Task: estimate the PBEsol result for the band of the antisymmetric deformation of CH3 bonded to Si (6 modes per cell) at the reacting site after the step Si-H* + SiMe3Cl → Si-SiMe3* + HCl on hydrogen-terminated silicon (100)-(2×1) with one hydrogen atom at each end of every dimer (A_cell = 1.2 nm²) (remark: not checked against measurements; the product may have lower forms).
Answer: infrared intensity (per cell, field normal to the surface) 5.4 km/mol

Q: What does PBEsol give for the band of the Si-O stretch of OH bonded to Si (mixed with the motion of the slab's own bonds; the lower in wavenumber of 2 such; one mode per cell) at the reacting site before the step O-H* + O-SiH3* → (O)2SiH2* + H2 (earlier: SiH3(NiPr2) binds at O-H and loses NiPr2 as HNiPr2) on a-SiO2 (4.1 OH/nm²) (A_cell = 1.5 nm²) (remark: not checked against measurements; one small patch, and a learned potential made the glass; rough, from few k-points)?
A: The infrared intensity (per cell, summed over both in-plane directions) is 600 km/mol.